[DFT (PBEsol)] BaRa2Al3Si3H3 in R3, no. 146: G_VRH = 38.88 GPa, VRH-averaged elastic modulus E = 93.42 GPa, C11 = 126.0 GPa, C12 = 31.11 GPa, C13 = 27.23 GPa
[rVV10] C8H6S2 in P21/c: G_VRH = 3.10 GPa, VRH-averaged elastic modulus E = 8.61 GPa, Poisson's ratio (Voigt–Reuss–Hill average) = 0.387